Computed values

ordered Hf0.5Zr0.5Si0.5Ge0.5(100) slab [Pmn21, No. 31], film thickness 5.7 Å by PET-MAD-S 1.6 (machine-learned potential) => surface formation energy 1.78 J/m²
akimotoite (MgSiO3) [R-3], (11-20) surface, 4.7 Å film by optB88-vdW (remark: doubtful: it includes the strain energy of another functional's geometry) => surface formation energy 1.51 J/m²
Sn [Fm-3m], (110) surface, 6.8 Å film by r²SCAN => surface formation energy 0.15 J/m²; vs expt.: Sn (I41/amd): mean surface energy 0.685 J/m² (solid-vapour, at the melting point)
ordered Cd0.5Zn0.5O(11-20) slab [P3m1, No. 156], film thickness 10.1 Å by GGA-PBEsol => surface formation energy 0.72 J/m²
Ge2Si5C [I-4], (100) surface, 13.2 Å film by GGA-PBE => surface formation energy 1.33 J/m²
Cr3Si(110) slab [Fm-3m, No. 225], film thickness 4.0 Å by GGA-PBE (remark: doubtful: it includes the strain energy of another functional's geometry) => surface formation energy 2.35 J/m²
chalcopyrite ZnSnAs2 [I-42d], (110) surface, 4.1 Å film by rSCAN (remark: doubtful: it includes the strain energy of another functional's geometry) => surface formation energy 0.55 J/m²
ordered In0.5Ga0.5Sb(11-20) slab [P3m1, No. 156], film thickness 9.1 Å by GGA-PBEsol (remark: doubtful: it includes the strain energy of another functional's geometry) => surface formation energy 0.40 J/m²
wurtzite ClLi(10-10) slab, film thickness 3.4 Å by LDA (remark: doubtful: it includes the strain energy of another functional's geometry) => surface formation energy 0.23 J/m²
ordered Zr0.5Ti0.5N(100) slab [C2/m, No. 12], film thickness 13.3 Å by PET-MAD-S 1.6 (machine-learned potential) => surface formation energy 1.33 J/m²
KNaI2 [R-3m], (11-20) surface, 9.4 Å film by PW91 (remark: doubtful: it includes the strain energy of another functional's geometry) => surface formation energy 0.20 J/m²
AgAl4Co(11-20) slab [R-3m, No. 166], film thickness 6.2 Å by r²SCAN (remark: doubtful: it includes the strain energy of another functional's geometry) => surface formation energy 1.37 J/m²
fcc In(001) slab, film thickness 9.2 Å by GGA-PBE (remark: doubtful: it includes the strain energy of another functional's geometry) => surface formation energy 0.23 J/m²; vs expt.: In (I4/mmm): mean surface energy 0.63 J/m² (generally measured just below melting point)
LaLuO3 [P3m1], (11-20) surface, 5.6 Å film by GGA-PBEsol (remark: doubtful: it includes the strain energy of another functional's geometry) => surface formation energy 1.29 J/m²
N3NbTa2(10-10) slab [P-62m, No. 189], film thickness 4.5 Å by GGA-PBEsol => surface formation energy 3.64 J/m²
c-BN(110) slab, film thickness 6.4 Å by GGA-PBE (remark: doubtful: it includes the strain energy of another functional's geometry) => surface formation energy 3.12 J/m²
corundum-type In2O3 [R-3c], (10-11) surface, 9.2 Å film by GGA-PBEsol (remark: doubtful: it includes the strain energy of another functional's geometry) => surface formation energy 1.50 J/m²
CSi3(11-20) slab [R3m, No. 160], film thickness 8.2 Å by PET-MAD-S 1.6 (machine-learned potential) => surface formation energy 1.00 J/m²
Bi4Ni3(001) slab [C2/m, No. 12], film thickness 5.4 Å by GGA-PBEsol => surface formation energy 0.32 J/m²
AsIr2S2Sb(001) slab [P21, No. 4], film thickness 17.7 Å by GGA-PBEsol => surface formation energy 1.40 J/m²
AsGaInN(11-20) slab [R3m, No. 160], film thickness 5.7 Å by PET-OMat-S (machine-learned potential) => surface formation energy 0.66 J/m²
YTaC2 [R-3m], (11-20) surface, 9.7 Å film by r²SCAN => surface formation energy 2.43 J/m²
CaGaN(100) slab [P4/nmm, No. 129], film thickness 3.5 Å by GGA-PBEsol => surface formation energy 1.02 J/m²
TiMo6 [C2/m], (110) surface, 8.6 Å film by r²SCAN => surface formation energy 3.21 J/m²